Simulation summary

With DFT (LDA), we obtain for Sc2ZrZnN in P4/mmm (remark: doubtful: it includes the strain energy of another functional's geometry) a formation energy of -1.11 eV/atom. When GeO2 (rutile, P42/mnm) is measured, the band gap is 4.68 eV. Calculations on GeO2 in Pbca with DFT-r2SCAN yield a calculated band gap of 2.93 eV. With DFT-PBEsol, we obtain for InO6Sc3 in R-3 a volume of 12.5 Å³/atom. Calculations on Ba2O6SeZn in Fm-3m with PBEsol+D3(BJ) yield a formation energy of -1.92 eV/atom.